DFT results

1. As$_{2}$Ga$_{3}$Sb (space group P3m1, no. 156), Ge atom occupying a Sb lattice site (GeSb) (site 2 of 2), 1/6 substitution: r²SCAN calculated gap between filled and empty levels 0.000 eV